DFT results

Formula & Symmetry & Functional & Remark & Enthalpy of formation [eV per atom] \\
\hline
Mg$_{4}$MoTeO$_{10}$ & Amm2, #38 & DFT (LDA) & doubtful: it includes the strain energy of another functional's geometry & -2.40 \\
Hf$_{2}$TaWC$_{4}$ & Cmmm, #65 & PET-OMat-S (machine-learned potential) & - & -0.63 \\
ScGe$_{2}$SbSe$_{5}$ & P3m1, #156 & DFT (r2SCAN) & doubtful: it includes the strain energy of another functional's geometry & -0.65 \\
BaCd$_{2}$CuO$_{4}$ & Amm2, #38 & hybrid DFT (HSE06) & - & -1.09 \\
InGaSb$_{2}$O$_{8}$ & P$\bar{1}$, #2 & DFT (r2SCAN) & - & -1.74 \\
Ca$_{2}$Au$_{2}$SeTeF$_{2}$ & P4mm, #99 & vdW-DF3-opt2 & - & -1.91 \\
W$_{3}$Te & Pm$\bar{3}$n, #223 & MS-PBEl & - & 0.76 \\
RuIr$_{7}$ & Fm$\bar{3}$m, #225 & MS2 & - & -0.03 \\
Ba$_{3}$Ca & Fm$\bar{3}$m, #225 & AM05 & - & 0.03 \\
Y$_{2}$TeS & R3m, #160 & DFT (LDA) & doubtful: it includes the strain energy of another functional's geometry & -1.91 \\
MgBeZn$_{2}$O$_{4}$ & I$\bar{4}$2m, #121 & DFT (r2SCAN) & - & -2.23 \\
AlInGaBAs$_{4}$ & Pm, #6 & hybrid DFT (HSE06) & - & -0.23 \\
RbK2Ag3Sb2 & R-3m & DFT-PBEsol & - & -0.32 \\
cubic perovskite BaNbO$_{3}$ & - & DFT-PBEsol & - & -2.97 \\
Cs2InBiI6 & R-3 & DFT-PBEsol & - & -1.10 \\
Mg$_{2}$In$_{2}$O$_{5}$ & R3m, #160 & hybrid DFT (HSE06) & - & -2.04 \\
Hg$_{3}$SeTe$_{2}$ & P3m1, #156 & PET-OMat-S (machine-learned potential) & - & -0.16 \\
Zr$_{2}$V$_{2}$CN$_{3}$ & Cmmm, #65 & DFT (r2SCAN) & doubtful: two programs disagree under PBEsol & -1.30 \\
BaIn$_{2}$Te$_{2}$Se$_{2}$ & C2, #5 & DFT (r2SCAN) & - & -1.09 \\
MoTa$_{2}$W$_{3}$ & Cmm2, #35 & DFT (LDA) & - & -0.05 \\
Rb$_{2}$BaCd$_{2}$O$_{4}$ & C2/m, #12 & DFT (LDA) & - & -1.70 \\
BaAu2Ga & R-3m & hybrid DFT (HSE06) & - & -0.56 \\
WRu$_{3}$ & Pmmn, #59 & DFT (r2SCAN) & - & -0.04 \\
PtCu$_{2}$Al & F$\bar{4}$3m, #216 & rSCAN & doubtful: it includes the strain energy of another functional's geometry & -0.47 \\
Na$_{2}$Rb$_{2}$SSe & P4mm, #99 & hybrid DFT (HSE06) & - & -0.88 \\
InGa4P3As2 & R3m & DFT (LDA) & doubtful: it includes the strain energy of another functional's geometry & -0.31 \\
InAlSSe & Pm, #6 & rev-vdW-DF2 & - & -0.71 \\
W$_{2}$Mo & Fmmm, #69 & PET-OMat-S (machine-learned potential) & - & -0.01 \\
K$_{2}$RbYI$_{6}$ & R3, #146 & DFT-PBEsol & - & -1.63 \\
Mg$_{2}$GaPN$_{4}$ & Pmn2$_{1}$, #31 & PET-OMat-S (machine-learned potential) & - & -0.85 \\
Y$_{6}$InBiO$_{2}$ & Fm$\bar{3}$m, #225 & MACE-MPA-0 (machine-learned potential) & - & -1.47 \\
Cd$_{2}$Hg$_{2}$Se$_{3}$S & C2, #5 & DFT-PBEsol & - & -0.39 \\